First-principles data

r2SCAN predicts that RuS2 (Pnnm) (remark: with a line 86% as strong at 334 cm⁻¹) has a ν of the most intense IR absorption of 368 1/cm.
r2SCAN gives Zn3Te2S (Cmc21) (remark: with a line 89% as strong at 277 cm⁻¹) a ν of the most intense IR absorption of 293 1/cm.
r2SCAN gives Li9O4 (P-31m) a ν of the most intense IR absorption of 443 1/cm, an IR intensity of the strongest mode of 3119 km/mol per formula unit, a volume-normalized sum of all IR mode intensities of 51.68 km/mol per Å³, a strength of the most intense infrared absorption line normalised to the summed strength of all lines of 54 % and a highest Γ-point phonon frequency without LO–TO splitting of 661 1/cm.
r2SCAN+U predicts that monoclinic WO3 (P21/c) (remark: with a line 95% as strong at 100 cm⁻¹) has a ν of the most intense IR absorption of 602 1/cm.
r2SCAN predicts that Na3VF6 (Ia-3) has a ν of the most intense IR absorption of 490 1/cm, an IR intensity of the strongest mode of 1023 km/mol per formula unit, a volume-normalized sum of all IR mode intensities of 15.59 km/mol per Å³, a strength of the most intense infrared absorption line normalised to the summed strength of all lines of 50 % and a highest Γ-point phonon frequency without LO–TO splitting of 527 1/cm.
r2SCAN predicts that MoSi2-type OsAl2 has a ν of the most intense IR absorption of 257 1/cm, an IR intensity of the strongest mode of 1779 km/mol per formula unit, a volume-normalized sum of all IR mode intensities of 58.04 km/mol per Å³, a strength of the most intense infrared absorption line normalised to the summed strength of all lines of 74 % and a highest Γ-point phonon frequency without LO–TO splitting of 472 1/cm.
r2SCAN predicts that PaNbO5 (Pnma) (remark: with a line 96% as strong at 212 cm⁻¹) has a ν of the most intense IR absorption of 504 1/cm.